1. BaCaOsO6 (P312, no. 149): r²SCAN electron density-of-states effective mass 1.5 m_0, N_c at 300 K 4.4e+19 per cm³, spacing of the two lowest CBs 0.29 eV, m_h* 4.3 m_0, m_h* (DOS) 3.9 m_0, effective density of states for holes at T = 300 K 1.9e+20 per cm³
2. CdZnGeSe4 (I-4, no. 82): r²SCAN+rVV10 electron density-of-states effective mass 0.16 m_0, N_c at 300 K 1.6e+18 per cm³, spacing of the two lowest CBs 1.29 eV, m_h* 0.68 m_0, m_h* (DOS) 2.4 m_0, effective density of states for holes at T = 300 K 9.1e+19 per cm³
3. AuSCl5 (P21/c): r²SCAN+rVV10 electron density-of-states effective mass 6.0 m_0, N_c at 300 K 3.7e+20 per cm³, spacing of the two lowest CBs 0.00 eV, m_h* 7.7 m_0, m_h* (DOS) 9.5 m_0, effective density of states for holes at T = 300 K 7.4e+20 per cm³
4. CsMnInF6 (Imma): r²SCAN+U electron density-of-states effective mass 0.60 m_0, N_c at 300 K 1.2e+19 per cm³, E(next same-spin CB) − E(lowest CB) 2.50 eV, m_h* 34 m_0, m_h* (DOS) 18 m_0, effective density of states for holes at T = 300 K 1.8e+21 per cm³
5. Ba(NO3)Cl (Pnma, no. 62): r²SCAN electron density-of-states effective mass 3.0 m_0, N_c at 300 K 1.3e+20 per cm³, spacing of the two lowest CBs 0.00 eV, m_h* 5.1 m_0, m_h* (DOS) 6.8 m_0, effective density of states for holes at T = 300 K 4.4e+20 per cm³
6. SrBiO3 (R3): r²SCAN electron density-of-states effective mass 6.3 m_0, N_c at 300 K 3.9e+20 per cm³, spacing of the two lowest CBs 1.70 eV, m_h* 14 m_0, m_h* (DOS) 27 m_0, effective density of states for holes at T = 300 K 3.5e+21 per cm³
7. In2TeS2 (I41md, no. 109): r²SCAN+rVV10 electron density-of-states effective mass 0.24 m_0, N_c at 300 K 2.9e+18 per cm³, spacing of the two lowest CBs 0.55 eV, m_h* 3.7 m_0, m_h* (DOS) 8.9 m_0, effective density of states for holes at T = 300 K 6.6e+20 per cm³
8. Na2CrPa2Se6 (P-1): r²SCAN+rVV10 electron density-of-states effective mass 7.5 m_0, N_c at 300 K 5.1e+20 per cm³, E(next same-spin CB) − E(lowest CB) 0.13 eV, m_h* (DOS) 20 m_0, effective density of states for holes at T = 300 K 2.3e+21 per cm³, valence-band separation E_v1 − E_v2 within the VBM spin channel 0.08 eV
9. Ga3O3N (Pm, no. 6): r²SCAN electron density-of-states effective mass 0.26 m_0, N_c at 300 K 3.4e+18 per cm³, spacing of the two lowest CBs 2.54 eV, m_h* 5.9 m_0, m_h* (DOS) 7.8 m_0, effective density of states for holes at T = 300 K 5.5e+20 per cm³
10. C14H10N6O4Zn (Cc, no. 9): r²SCAN+rVV10 electron density-of-states effective mass 13 m_0, N_c at 300 K 1.2e+21 per cm³, spacing of the two lowest CBs 0.00 eV, m_h* 44 m_0, m_h* (DOS) 14 m_0, effective density of states for holes at T = 300 K 1.4e+21 per cm³
11. MgZnSi2As4 (I-4, no. 82): r²SCAN electron density-of-states effective mass 0.43 m_0, N_c at 300 K 7e+18 per cm³, spacing of the two lowest CBs 0.12 eV, m_h* 0.41 m_0, m_h* (DOS) 0.43 m_0, effective density of states for holes at T = 300 K 7.1e+18 per cm³
12. CsCeCuS3 (Cmcm, no. 63): r²SCAN+rVV10 electron density-of-states effective mass 16 m_0, N_c at 300 K 1.6e+21 per cm³, spacing of the two lowest CBs 0.00 eV, m_h* 2.0 m_0, m_h* (DOS) 2.4 m_0, effective density of states for holes at T = 300 K 9.3e+19 per cm³